Calculated properties

formula & case & theory & remark & lower principal misfit strain in the electrode fitted to the film (+ tensile, − compressive) [%] & algebraically larger principal strain of the electrode made commensurate with the film (compression negative) [%] \\
\hline
t-PbZr$_{0.5}$Ti$_{0.5}$O$_3$(001) (space group P4mm) between Ir-terminated IrAl(001) electrodes in short circuit & 17 cation planes thick, ending in (Zr,Ti)O2, ordered alloy, CsCl-type IrAl strained to fit the film, abrupt single-domain model & r2SCAN+rVV10 & not checked against measurements & -5.7 & -5.7 \\